Calculations on NdFe6Ga6 (Immm, No. 71) (compare: mixture) with GGA-PBEsol (remark: 4f levels left out) yield a volume V from the PBE functional revised for solids (PBEsol) of 13.85 Å³ per atom and an E_f (PBEsol) of -0.302 eV per atom.
Calculations on CaTeO4 (Pbcn) with r²SCAN yield a net magnetization of 0.00 μB per atom.